First-principles data

Crystal  Method  Remark  Thermodynamic threshold energy at 0 K [eV]
gas-phase dissociative attachment (e + CoCl2(OH) → OH + CoCl2⁻)  ωB97M-V//ωB97X-D3(BJ)  not checked against measurements; unsure, as CCSD(T) disagrees  -0.81